{"formula": "Y3AuO", "sg": "Cmcm", "xc": "r2SCAN, from the optical spectrum", "Drude plasma energy ħω_p [eV]": 2.49}